Calculated properties

formula	symmetry	functional	result
Y2Sr3P4	C2/m, No. 12	r2SCAN	theoretical smallest valence-to-conduction band separation at the same k-point 0.35 eV
Cs2K2Tc2O11P2	R-3m, No. 166	HSE06	theoretical smallest valence-to-conduction band separation at the same k-point 3.10 eV; ρ_calc 4.04 g/cm^3; energy relative to competing phases 67 meV atom⁻¹